DFT results

a regular Zn atom (as a self-trapping site) near the interface of amorphous HfO2 on amorphous InGaZn4O7 (4.4 Å into the amorphous InGaZn4O7 from interface 2, at a site bonded to 4 O, Fermi level at the VBM of amorphous InGaZn4O7) was studied in HSE06 (remark: one site in one model; not checked against measurements), where its formation energy of the 0 charge state from the as-built neutral site equals 0.00 eV.